[DFT-r2SCAN] monoclinic Sr2CN2Cl2 [No. 12]: rms displacement along one axis at 298 K (Sr) = 0.104 Å, rms displacement along one axis at 298 K (C) = 0.099 Å, rms displacement along one axis at 298 K (N) = 0.110 Å, rms displacement along one axis at 298 K (Cl) = 0.121 Å
[DFT-r2SCAN] orthorhombic Ti5Si4 [No. 62]: rms displacement along one axis at 298 K (Ti) = 0.063 Å, rms displacement along one axis at 298 K (Si) = 0.066 Å
[r2SCAN+U] BaCoP2O7 [P-1]: rms displacement along one axis at 298 K (Ba) = 0.095 Å, rms displacement along one axis at 298 K (Co) = 0.094 Å, rms displacement along one axis at 298 K (P) = 0.082 Å, rms displacement along one axis at 298 K (O) = 0.105 Å
[DFT-r2SCAN] cubic Ru2Ca2O7 [No. 227]: rms displacement along one axis at 298 K (Ca) = 0.090 Å, rms displacement along one axis at 298 K (Ru) = 0.054 Å, rms displacement along one axis at 298 K (O) = 0.079 Å
[DFT-r2SCAN] rhombohedral RhTbSr3O6 [No. 167]: rms displacement along one axis at 298 K (Sr) = 0.075 Å, rms displacement along one axis at 298 K (Tb) = 0.063 Å, rms displacement along one axis at 298 K (Rh) = 0.056 Å, rms displacement along one axis at 298 K (O) = 0.082 Å
[DFT-r2SCAN] orthorhombic MnCaOSe [No. 36]: rms displacement along one axis at 298 K (Ca) = 0.099 Å, rms displacement along one axis at 298 K (Mn) = 0.109 Å, rms displacement along one axis at 298 K (O) = 0.098 Å, rms displacement along one axis at 298 K (Se) = 0.100 Å
[DFT-r2SCAN] Ba2Mg2CuP3 [P63/mmc]: rms displacement along one axis at 298 K (Ba) = 0.094 Å, rms displacement along one axis at 298 K (Mg) = 0.093 Å, rms displacement along one axis at 298 K (Cu) = 0.109 Å, rms displacement along one axis at 298 K (P) = 0.087 Å
[DFT-r2SCAN] cubic Ga4Cr [No. 229]: rms displacement along one axis at 298 K (Cr) = 0.054 Å, rms displacement along one axis at 298 K (Ga) = 0.085 Å
[DFT-r2SCAN] trigonal Zn2BaAs2 [No. 164]: rms displacement along one axis at 298 K (Ba) = 0.097 Å, rms displacement along one axis at 298 K (Zn) = 0.108 Å, rms displacement along one axis at 298 K (As) = 0.089 Å
[DFT-r2SCAN] tetragonal ZnAgAsO4 [No. 82]: rms displacement along one axis at 298 K (Ag) = 0.188 Å, rms displacement along one axis at 298 K (Zn) = 0.137 Å, rms displacement along one axis at 298 K (As) = 0.112 Å, rms displacement along one axis at 298 K (O) = 0.142 Å
[r2SCAN+U] monoclinic MnCa2GeO6 [No. 14]: rms displacement along one axis at 298 K (Ca) = 0.075 Å, rms displacement along one axis at 298 K (Mn) = 0.051 Å, rms displacement along one axis at 298 K (Ge) = 0.052 Å, rms displacement along one axis at 298 K (O) = 0.074 Å
[DFT-r2SCAN] rhombohedral ZrYN2 [No. 166]: rms displacement along one axis at 298 K (Y) = 0.054 Å, rms displacement along one axis at 298 K (Zr) = 0.055 Å, rms displacement along one axis at 298 K (N) = 0.064 Å